[r2SCAN meta-GGA] BaSrTi2N4 (P4mm): static permittivity = 28.4